crystal & symmetry & system & method & result \\
\hline
Sn$_{2}$CuAu & P3m1, trigonal & Bi$_{Sn}$ (site 2 of 6), doped with 5.56% bismuth & DFT (PBEsol) & a 4.245 Å; cell length c 15.76 Å; avg. dopant–NN distance (6 neighbors) 2.850 Å; change in cell volume per atom 0.745 % \\
SnGeSi & P3m1, trigonal & Tl$_{Sn}$ (next to 4 Ge), 1 out of 8 & DFT (r2SCAN) & a 4.145 Å; cell length c 10.36 Å; avg. dopant–NN distance (4 neighbors) 2.623 Å; change in cell volume per atom 0.109 % \\
Al$_{2}$BaSi$_{2}$O$_{8}$ & P$\bar{3}$, trigonal & Ge$_{Si}$, 1 out of 6 & DFT (PBEsol) & a 5.319 Å; cell length c 7.878 Å; avg. dopant–NN distance (4 neighbors) 1.745 Å; change in cell volume per atom 1.101 % \\
ordered In$_{0.75}$Al$_{0.25}$P & P$\bar{4}$2m, tetragonal & Se$_{P}$, biaxial ε$_{∥}$ = -2.4% on (001), 25% Se & DFT (PBEsol) & a 5.657 Å; cell length c 6.142 Å; avg. dopant–NN distance (4 neighbors) 2.654 Å; change in cell volume per atom 4.026 % \\